Computed values

Task: estimate the PBEsol result for BiZnBaBr [R3̄m].
Answer: elastic constant C11 51.87 GPa, elastic constant C12 22.94 GPa, elastic constant C13 18.29 GPa, elastic constant C33 15.63 GPa and elastic constant C44 0.31 GPa